* CoRu8 [I4/mmm]: r2SCAN density 12.13 g/cm^3, average nearest-neighbor distance 2.632 Å, lattice parameter along the a axis 7.957 Å, unit cell dimension c 3.750 Å, mean bond length between the Co site and its 12 nearest neighbours 2.639 Å
* Sr4Zr3SnO12 [P4/mmm], under 2 GPa pressure: PET-OMAD-S (machine-learned potential) average volume per atom 13.7 Å^3/atom
* C16H16N2S4 [P-1], under 2 GPa pressure: r2SCAN+D3(BJ) (remark: doubtful) hole effective mass (harmonic mean over directions) 3.611 m0
* LaCdGa [P63/mmc]: r2SCAN+D3(BJ) electronic DOS in a window of about ±0.2 eV centered on the Fermi energy 0.553 states/eV per atom
* ZnIn2SnN4 [Pm]: PBEsol softest optical mode frequency at q = 0 (negative if unstable) 80.47 1/cm
* orthorhombic beryllium silicon nitride [Pna21], (010) biaxial strain, ε = -1.5%: HSE06 theoretical electronic band gap 6.50 eV
* Sc5Ag4Zn [P4/mmm], -4.5% uniaxial strain along [110]: r2SCAN average Poisson strain 1.532 %
* In2SnF6 [C2/m]: PBEsol (remark: doubtful) optical constant k at λ = 589 nm 0.050
* CaK2Se2 [P-3m1], +1.6% (10-10) biaxial strain, out-of-plane dimension fixed: PBEsol E(ε) − E(0) 1.584 meV per atom, mean in-plane normal stress in the tension-positive convention 0.757 GPa
* TaNbPdSe6 [Cm], cell parameters taken from TaNbPdS6: MS-B86bl theoretical electronic band gap 0.00 eV
* lead hafnate [R3c]: r2SCAN median optical transition energy E_med 7.090 eV
* MgZn4S4Te [I-4m2]: r2SCAN density 4.119 g/cm^3, average nearest-neighbor distance 2.394 Å, lattice parameter along the a axis 3.966 Å, unit cell dimension c 27.76 Å, mean bond length between the Zn site and its 4 nearest neighbours 2.420 Å